First-principles data

Crystal	System	Functional	Remark	Distortion energy of the surface on adsorption [eV]	E(adsorbate in adsorbed geometry) − E(relaxed free adsorbate) [eV]	Adsorbate-surface interaction energy E_int at the adsorbed geometry [eV]	Nonlocal dispersion contribution to the adsorption energy [eV]
Hf(NEt2)4 adsorbed on amorphous HfO2 with 6.7 OH per nm²	coverage 0.42 per nm², intact	r2SCAN+rVV10	one small patch, and a learned potential made the glass; at best metastable, as a reacted form is lower in r2SCAN+rVV10	0.09	0.27	-1.87	-1.08